Calculated properties

We ran DFT (r2SCAN) on Ca3In2Ga4 (C2/m) and found that its 450 nm reflectance is 59 %, its 550 nm reflectance is 59 %, its 633 nm reflectance is 59 % and its 650 nm reflectance is 59 %.

We ran DFT (r2SCAN) on LiNb2B6 (P6/mmm) and found that its 450 nm reflectance is 49 %, its 550 nm reflectance is 52 %, its 633 nm reflectance is 57 % and its 650 nm reflectance is 57 %.

We ran DFT (r2SCAN) on La5Ni2Si (I4/mcm) and found that its 450 nm reflectance is 58 %, its 550 nm reflectance is 59 %, its 633 nm reflectance is 59 % and its 650 nm reflectance is 59 %.

When Ag1 Ir2 Y4 (R-3m) is calculated with DFT (r2SCAN), the 450 nm reflectance is 41 %, the 550 nm reflectance is 43 %, the 633 nm reflectance is 54 % and the 650 nm reflectance is 54 %.

When Bi1 Sb1 Y2 (R-3m) is calculated with r2SCAN+rVV10, the 450 nm reflectance is 39 %, the 550 nm reflectance is 40 %, the 633 nm reflectance is 40 % and the 650 nm reflectance is 40 %.

When C1 Hf2 Ni1 (Cmcm) is calculated with DFT (r2SCAN), the 450 nm reflectance is 49 %, the 550 nm reflectance is 48 %, the 633 nm reflectance is 49 % and the 650 nm reflectance is 49 %.

When Ge2 La1 Li1 (Pnma) is calculated with DFT (r2SCAN), the 450 nm reflectance is 48 %, the 550 nm reflectance is 45 %, the 633 nm reflectance is 45 % and the 650 nm reflectance is 44 %.

When Ga2 La1 Zn6 (P4/mmm) is calculated with DFT (r2SCAN), the 450 nm reflectance is 66 %, the 550 nm reflectance is 65 %, the 633 nm reflectance is 66 % and the 650 nm reflectance is 66 %.

When Ir1 Li1 (P-6m2) is calculated with DFT (r2SCAN), the 450 nm reflectance is 58 %, the 550 nm reflectance is 49 %, the 633 nm reflectance is 41 % and the 650 nm reflectance is 40 %.

We ran DFT (r2SCAN) on Ni4 V1 Zn3 (P4/mmm) and found that its 450 nm reflectance is 51 %, its 550 nm reflectance is 60 %, its 633 nm reflectance is 62 % and its 650 nm reflectance is 63 %.

When Mg1 Pd9 Zn2 (P4/mmm) is calculated with DFT (r2SCAN), the 450 nm reflectance is 61 %, the 550 nm reflectance is 61 %, the 633 nm reflectance is 61 % and the 650 nm reflectance is 62 %.

We ran DFT (r2SCAN) on delta-Ti3Hg (Pm-3m) and found that its 450 nm reflectance is 43 %, its 550 nm reflectance is 50 %, its 633 nm reflectance is 59 % and its 650 nm reflectance is 59 %.

When As2 S3 Sc6 Te1 (C2/m) is calculated with DFT (r2SCAN), the 450 nm reflectance is 27 %, the 550 nm reflectance is 28 %, the 633 nm reflectance is 27 % and the 650 nm reflectance is 27 %.

When Pr3AlN (Pm-3m) is calculated with r2SCAN+rVV10, the 450 nm reflectance is 51 %, the 550 nm reflectance is 59 %, the 633 nm reflectance is 58 % and the 650 nm reflectance is 56 %.

We ran DFT (r2SCAN) on Al2 Cu1 Zn6 (C2/m) and found that its 450 nm reflectance is 78 %, its 550 nm reflectance is 77 %, its 633 nm reflectance is 74 % and its 650 nm reflectance is 74 %.

When L12 ZrIr3 (Pm-3m) is calculated with DFT (r2SCAN), the 450 nm reflectance is 54 %, the 550 nm reflectance is 47 %, the 633 nm reflectance is 53 % and the 650 nm reflectance is 53 %.